First-principles data

tetragonal Ti3Cu2 in I4/mmm by HSEsol → D(E) averaged from about 0.2 eV below to about 0.2 eV above E_F 0.774 states/eV per atom
tetragonal AgHgSbO4 in I-4 by DFT (r2SCAN) → D(E) averaged from about 0.2 eV below to about 0.2 eV above E_F 0.105 states/eV per atom
trigonal SnGe in P-3m1 by LDA (VWN) → D(E) averaged from about 0.2 eV below to about 0.2 eV above E_F 0.240 states/eV per atom, ⟨v_F⟩ 4.336 10⁵ m/s
gamma''-NbNi3 in I4/mmm, +1% uniaxial strain along [001] by MS-PBEl → D(E) averaged from about 0.2 eV below to about 0.2 eV above E_F 0.413 states/eV per atom, ⟨v_F⟩ 4.099 10⁵ m/s, energy difference ΔE with respect to the unstrained lattice 0.924 meV per atom, uniaxial stress (+ tensile, − compressive) 2.447 GPa
Sr3MgIn2 in P4/mmm by DFT (r2SCAN) → D(E) averaged from about 0.2 eV below to about 0.2 eV above E_F 0.605 states/eV per atom, ħω_p (directional average) 4.602 eV, Drude ħω_p (ab-plane component) 4.746 eV, ħω_p,c 4.299 eV, direction-averaged resistivity scaling figure of merit (ρ_0λ) 16.38 10⁻¹⁶ Ω m², basal-plane resistivity scaling figure of merit (ρ_0λ) 15.86 10⁻¹⁶ Ω m²
B2 RuAl in Pm-3m by AM05 → D(E) averaged from about 0.2 eV below to about 0.2 eV above E_F 0.772 states/eV per atom, ⟨v_F⟩ 5.706 10⁵ m/s
rhombohedral Mo2W5 in R-3m by OFR2 → D(E) averaged from about 0.2 eV below to about 0.2 eV above E_F 0.492 states/eV per atom
trigonal Sn2In2STe4 in P-3m1 by LDA (VWN) → D(E) averaged from about 0.2 eV below to about 0.2 eV above E_F 0.200 states/eV per atom
cubic K2TiTaO6 in Fm-3m by DFT-LDA → D(E) averaged from about 0.2 eV below to about 0.2 eV above E_F 0.450 states/eV per atom
cubic Li2CdIn in F-43m by DFT-LDA → D(E) averaged from about 0.2 eV below to about 0.2 eV above E_F 0.244 states/eV per atom, ⟨v_F⟩ 11.23 10⁵ m/s
tetragonal ScAg2Ga2 in I4/mmm by hybrid DFT (HSE06) → D(E) averaged from about 0.2 eV below to about 0.2 eV above E_F 0.493 states/eV per atom
rhombohedral CdB in R-3m, on the lattice of MgB by rev-vdW-DF2 → D(E) averaged from about 0.2 eV below to about 0.2 eV above E_F 0.246 states/eV per atom, ⟨v_F⟩ 9.875 10⁵ m/s